We ran harmonic transition-state theory on RPBE//rev-vdW-DF2 on the reaction Rh(chd)* + O* → Rh* + cyclo[CH(O)CH2CH2CHCHCH]* on Rh(111) (chd: 1,3-cyclohexadiene) (remark: the saddle is only one stage's, and another may be higher; DFT didn't follow the whole path) and found that its log10 of the site-normalized forward rate constant in s⁻¹ at unit coverages, 200 °C is -12.1, its log10 of the site-normalized forward rate constant in s⁻¹ at unit coverages, 300 °C is -7.9, its log10 of the site-normalized forward rate constant in s⁻¹ at unit coverages, 400 °C is -5.0 and its log10 of the backward rate constant in site⁻¹ s⁻¹ at 300 °C and unit coverages is 4.4. When the reaction CH3F* → CH3* + F* on Si-terminated PtSi(011) (axes b < a < c) is calculated with harmonic transition-state theory on r2SCAN+rVV10//rev-vdW-DF2 (remark: the same calculation in rev-vdW-DF2 missed its lab check on barriers), the log10 of the forward rate constant in s⁻¹ at 200 °C is 9.8, the log10 of the forward rate constant in s⁻¹ at 300 °C is 10.2, the log10 of the forward rate constant in s⁻¹ at 400 °C is 10.4, the log10 of the backward rate constant in site⁻¹ s⁻¹ at 300 °C and unit coverages is -20.9 and the log10 of the reaction probability per gas-surface collision at 300 °C is -1.9. When the formation of O* and Si* from SiO* on a γ-TiAl(110) slab terminated by its Al layer is calculated with harmonic transition-state theory on rev-vdW-DF2 (remark: this method missed its lab check on barriers; the saddle has no imaginary mode on a rigid slab), the log10 of the forward rate constant in s⁻¹ at 200 °C is 12.5, the log10 of the forward rate constant in s⁻¹ at 300 °C is 12.6, the log10 of the forward rate constant in s⁻¹ at 400 °C is 12.6, the log10 of the backward rate constant in site⁻¹ s⁻¹ at 300 °C and unit coverages is 7.3 and the log10 of the reaction probability per gas-surface collision at 300 °C is 0.0. We ran harmonic transition-state theory on r2SCAN+rVV10//rev-vdW-DF2 on the reaction Mo(C6H6)* → Mo(cyclo[CCHCHCHCHCH])* + H* on Mo(111) (remark: the same calculation in rev-vdW-DF2 missed its lab check on barriers) and found that its log10 of the forward rate constant in s⁻¹ at 200 °C is 5.3, its log10 of the forward rate constant in s⁻¹ at 300 °C is 6.6, its log10 of the forward rate constant in s⁻¹ at 400 °C is 7.4 and its log10 of the backward rate constant in site⁻¹ s⁻¹ at 300 °C and unit coverages is 3.4. When bond cleavage in MoO2(NH3)Br* yielding MoO2(NH3)* and Br* on the Mo/N-terminated (001) facet of β-phase Mo2N is calculated with harmonic transition-state theory on rev-vdW-DF2 (remark: this method missed its lab check on barriers; the barrier may be too low, as DFT didn't follow the whole path), the log10 of the forward rate constant in s⁻¹ at 200 °C is 9.2, the log10 of the forward rate constant in s⁻¹ at 300 °C is 9.8, the log10 of the forward rate constant in s⁻¹ at 400 °C is 10.2 and the log10 of the backward rate constant in site⁻¹ s⁻¹ at 300 °C and unit coverages is 4.0. We ran harmonic transition-state theory on RPBE//rev-vdW-DF2 on CH3NC(CH)O(a) → CH3NC(C)O(a) + H(a) on the Ru(10-11) facet and found that its log10 of the forward rate constant in s⁻¹ at 200 °C is 8.5, its log10 of the forward rate constant in s⁻¹ at 300 °C is 9.4, its log10 of the forward rate constant in s⁻¹ at 400 °C is 10.1 and its log10 of the backward rate constant in site⁻¹ s⁻¹ at 300 °C and unit coverages is 5.1. When the reaction Ir(MeCp)(chd)* → Ir(cyclo[CH2CHCHCHCHCH])(MeCp)* + H* on Ir(111) (chd: 1,3-cyclohexadiene) is calculated with harmonic transition-state theory on r2SCAN+rVV10//rev-vdW-DF2 (remark: the same calculation in rev-vdW-DF2 missed its lab check on barriers), the log10 of the forward rate constant in s⁻¹ at 200 °C is 7.4, the log10 of the forward rate constant in s⁻¹ at 300 °C is 8.5, the log10 of the forward rate constant in s⁻¹ at 400 °C is 9.3, the log10 of the backward rate constant in site⁻¹ s⁻¹ at 300 °C and unit coverages is -18.6 and the log10 of the reaction probability per gas-surface collision at 300 °C is 0.0. We ran harmonic transition-state theory on r2SCAN+rVV10//rev-vdW-DF2 on the elementary step MoO2I2* + * → MoO2I* + I* on tetragonal MoSi2(112) with Si termination (remark: the same calculation in rev-vdW-DF2 missed its lab check on barriers; the surface itself rearranges; the barrier may be too low, as DFT didn't follow the whole path) and found that its log10 of the forward rate constant in s⁻¹ at 200 °C is 10.3, its log10 of the forward rate constant in s⁻¹ at 300 °C is 10.7, its log10 of the forward rate constant in s⁻¹ at 400 °C is 11.0 and its log10 of the backward rate constant in site⁻¹ s⁻¹ at 300 °C and unit coverages is 1.4. We ran harmonic transition-state theory on r2SCAN+rVV10//rev-vdW-DF2 on SiHCl3* → SiHCl2* + Cl* on the Si-terminated Mo5Si3(110) surface (remark: the same calculation in rev-vdW-DF2 missed its lab check on barriers) and found that its log10 of the forward rate constant in s⁻¹ at 200 °C is 7.9, its log10 of the forward rate constant in s⁻¹ at 300 °C is 8.6, its log10 of the forward rate constant in s⁻¹ at 400 °C is 9.1, its log10 of the backward rate constant in site⁻¹ s⁻¹ at 300 °C and unit coverages is -8.3 and its log10 of the reaction probability per gas-surface collision at 300 °C is -4.0. We ran harmonic transition-state theory on rev-vdW-DF2 on the formation of SiClF2* and an adsorbed chlorine atom from SiCl2F2* on silicon-terminated C49-type TiSi2(021) (Miller indices for a < c < b) (remark: this method missed its lab check on barriers; the saddle is mainly another motion than the bond's breaking) and found that its log10 of the forward rate constant in s⁻¹ at 200 °C is 6.9, its log10 of the forward rate constant in s⁻¹ at 300 °C is 7.8, its log10 of the forward rate constant in s⁻¹ at 400 °C is 8.4, its log10 of the backward rate constant in site⁻¹ s⁻¹ at 300 °C and unit coverages is -1.6 and its log10 of the reaction probability per gas-surface collision at 300 °C is -6.1. When the reaction Ni(acac)* → Ni* + acac* on Ni/Si-terminated NiSi(111) (acac: acetylacetonate) is calculated with harmonic transition-state theory on rev-vdW-DF2 (remark: this method missed its lab check on barriers; the barrier may be far too high, as the path may not begin at the reactant's lowest pose), the log10 of the forward rate constant in s⁻¹ at 200 °C is 4.7, the log10 of the forward rate constant in s⁻¹ at 300 °C is 6.4, the log10 of the forward rate constant in s⁻¹ at 400 °C is 7.5 and the log10 of the backward rate constant in site⁻¹ s⁻¹ at 300 °C and unit coverages is 3.9. We ran harmonic transition-state theory on optB88-vdW//rev-vdW-DF2 on the reaction Al(EtCp)I* → AlI* + (EtCp)* on Al/Ir-terminated IrAl(110) (remark: the same calculation in rev-vdW-DF2 missed its lab check on barriers) and found that its log10 of the forward rate constant in s⁻¹ at 200 °C is 11.2, its log10 of the forward rate constant in s⁻¹ at 300 °C is 11.6, its log10 of the forward rate constant in s⁻¹ at 400 °C is 11.9 and its log10 of the backward rate constant in site⁻¹ s⁻¹ at 300 °C and unit coverages is 10.9. When AlH3Br* → AlH3* + Br* on the Al-terminated Al3Ti(110) surface is calculated with harmonic transition-state theory on RPBE//rev-vdW-DF2, the log10 of the forward rate constant in s⁻¹ at 200 °C is 9.8, the log10 of the forward rate constant in s⁻¹ at 300 °C is 10.4, the log10 of the forward rate constant in s⁻¹ at 400 °C is 10.8 and the log10 of the backward rate constant in site⁻¹ s⁻¹ at 300 °C and unit coverages is 10.3.